Calculated properties

Th2Pd2In (P4/mbm); r2SCAN, with independent particles; 248 nm k value of the film: 2.27; film refractive index at 248 nm: 2.17
beta-NaFeO2-type zinc germanium dinitride; DFT-HSE06; calculated band gap: 3.30 eV; vs experiment: band gap 3.2 eV
Rb3GdBr6 (C2); DFT-r2SCAN; formation energy from the elements: -2.05 eV atom⁻¹
wolframite indium orthotantalate (P2/c); DFT-r2SCAN; r2SCAN-BTE phonon thermal conductivity at room temperature, maximised over all directions: 16.03 W/m-K